With r²SCAN, we obtain for low-cristobalite aluminum orthophosphate a mean electron effective mass of 0.54 m_e. With r²SCAN, we obtain for BaPBr in Cc (remark: doubtful) a mean electron effective mass of 0.27 m_e.